isolated neutral H–P atom pair, lowest electronic state found, interaction energy divided by the bare nuclear Coulomb repulsion; scalar-relativistic r2SCAN (remark: not checked against measurements); screening function at an interatomic distance of 1.2 Å: -0.0140
reaction of the F⁻ anion with the silicon nitride model compound SiH(OH)2-NHSiH3 to break the Si–N bond under aqueous conditions, associative pathway, 3 additional explicit waters, etchant concentration 1 mol/L; DLPNO-CCSD(T)/CBS//B3LYP-D4 plus ωB97M-V/SMD solvation (remark: this method missed its lab check); ΔG(separated reactants → reactant complex) at 25 °C: 25.8 kJ mol⁻¹; first transition-state free energy referenced to the reactants at infinite separation (silicon–fluorine bond formation, 25 °C): 38.2 kJ mol⁻¹; relative free energy ΔG of the adduct IM1 at 25 °C (separated reactants taken as zero): 31.7 kJ mol⁻¹; relative free energy of the second transition structure (H transfer) at 25 °C, with the sum of the isolated reactants set to zero: 68.3 kJ mol⁻¹; Gibbs energy ΔG of the 2nd intermediate (addition complex) relative to the infinitely separated reactants at 25 °C: 58.2 kJ mol⁻¹; G_rel of the product complex (25 °C, reference: infinitely separated reactants): 2.1 kJ mol⁻¹
an isolated pair of neutral Sn and Ta atoms, lowest electronic state found, relative to the separate atoms; scalar-relativistic r2SCAN (remark: not checked against measurements); interaction energy at a separation of 0.4 Å: 8075.2 eV; interaction energy at a separation of 0.45 Å: 5561.7 eV; interaction energy at a separation of 0.5 Å: 3944.6 eV; interaction energy at a separation of 0.6 Å: 2140.7 eV; interaction energy at a separation of 0.7 Å: 1224.5 eV; interaction energy at a separation of 0.8 Å: 718.9 eV
gaseous GeCl2(C2H4), name: dichloro(ethylene)germanium; ωB97X-D3(BJ); zero-point energy EZP: 1.521 eV
CCCC(ads) → CCC(ads) + C(ads) on Si-terminated CoSi2(111); rev-vdW-DF2 (remark: not checked against measurements; the surface itself rearranges); reaction energy E_rxn, non-interacting separate adsorbates: 1.35 eV
B1 MgO with 4 substitutional Be on the Mg sublattice per 16-formula-unit supercell, pseudomorphic (111) film on TiN, one SQS supercell, P1 symmetry; r2SCAN+rVV10 (remark: not checked against measurements; for one orientation of the dopants); Mg-site ECoN: 5.7; maximum displacement of magnesium atoms from their ideal sites: 0.27 Å; maximum displacement of oxygen atoms from their ideal sites: 0.30 Å
reaction HfCl3(NSi2H6)(g) + e⁻ → HfCl3(g) + NSi2H6⁻(g); r2SCAN-D4//ωB97X-D3(BJ) (remark: not checked against measurements); thermochemical threshold at 0 K: 1.95 eV
the reaction SiH2N(CH3)2* → N(CH3)2* + SiH2* on Si-terminated TiSi(210) (axes b < c < a); RPBE//rev-vdW-DF2 (remark: not checked against measurements); reaction energy E_rxn, non-interacting separate adsorbates: 0.43 eV
P6_3mc ZnS, at zero stress; hybrid DFT (HSE06) (remark: not checked against measurements); piezoelectrically stiffened longitudinal sound velocity along the c axis: 5.95 km s⁻¹
gas-phase reaction Ru(allyl)2(cod) + H2 → Ru(allyl)H(cod) + propene, cod: 1,5-cyclooctadiene; ωB97M(2)//PBE0-D3(BJ) (remark: not checked against measurements; oxidative addition wasn't searched); enthalpy of activation, ΔH‡, at T = 298 K for a single step, with separated reactants as the zero of enthalpy: 128.4 kJ mol⁻¹
a-InGaZnO4 (cooling rate 270 K/ps), Zn atom (neighbours O at 1.83, 1.86 and 2.00 Å; nearest metal Ga at 3.02 Å; 4.0 Å from the defect) at an O vacancy (charge +1; the missing O was bonded to 1 Ga and 2 Zn; nearest metals Ga at 1.6 Å, Zn at 2.0 Å, Zn at 2.4 Å, Ga at 2.7 Å and Ga at 2.7 Å); HSE06 on r2SCAN geometries (remark: a learned potential made the glass; this form is never the stable one in HSE06); local s spin magnetization inside the PAW sphere: 0.005 electrons; atomic p spin population (PAW sphere): 0.002 electrons; atomic d spin population ρd within the PAW radius: 0.000 electrons
uncovered amorphous Al2O3 surface, reaction Al* + BF3(g) → [1 B in Al's place]* + AlF3(g) at a top Al atom (originally bonded to 3 O), surface unit cell of 1.11 nm²; r2SCAN+rVV10 (remark: not checked against measurements; one patch of a glass that a learned potential made); reaction energy ΔE of the surface conversion: -0.17 eV
exit-channel complex of the gas-phase Ga(C2H5)3 + SiH2Cl2 → Ga(C2H5)2Cl + SiH2ClCH2CH3 ligand exchange, multiplicity = 1; ωB97X-D3(BJ); Ga–C distance (bond broken in the reaction): 4.42 Å; Ga-C Mayer bond order (bond broken by the reaction): 0.00; Si–Cl distance (bond broken in the reaction): 3.51 Å; Si-Cl Mayer bond order (bond broken by the reaction): 0.04; Ga-Cl bond distance (bond that forms during the reaction): 2.21 Å; gallium-chlorine bond order from Mayer analysis for the bond that the reaction forms: 0.92
adsorbed Rh(C2H5)(CO)2 on Al/Rh-terminated RhAl(110); r2SCAN+rVV10//rev-vdW-DF2 (remark: the same calculation in rev-vdW-DF2 missed its lab check); formation energy w.r.t. Rh(s) + CH4(g) + H2O(g) + H2(g): 4.19 eV
reaction of Ti(C6H6)2(g) with Si2H6(g) to give TiSi2(s), 2 C6H6(g) and 3 H2(g); RPBE//rev-vdW-DF2 (remark: this method missed its lab check, putting depositions too far uphill); reaction energy (electronic): -2.13 eV; reaction free energy at 200 °C with each gas at 1 bar: -3.76 eV; reaction free energy at 300 °C with each gas at 1 bar: -4.08 eV; reaction free energy at 400 °C with each gas at 1 bar: -4.40 eV
beta-trisilicon tetranitride in No. 176, Ge–vacancy complex (Ge_Si–V_N), charge +1, on the N site with 3 Si at 1.73 to 1.74 Å, atom: Ge with 3 N at 1.86 to 1.89 Å, part of the defect; r2SCAN ΔSCF (remark: such values missed their lab check); Ge 2p XPS chemical shift vs. Ge on the Si site (q = 0): -0.13 eV; initial-state contribution to the Ge 2p core-level shift relative to substitutional Ge on the Si site in charge state 0: 0.20 eV; core-hole screening contribution to the Ge 2p binding-energy shift with respect to substitutional Ge_Si with charge 0: -0.33 eV